DFT results

1. Ru(0001), with a quarter layer of O in hcp hollows (2×2), Cl atom (in Cl4W; bonded to W) of reacted WCl6 (split into Cl4W (on O and Ru) and 2 × Cl (on Ru)), coverage 0.99 per nm²: r²SCAN+rVV10 (remark: other products may be lower) interatomic distance between bonded Cl and W atoms 2.33 Å, vertical distance above the highest heavy atom of the adsorbate-free surface 3.3 Å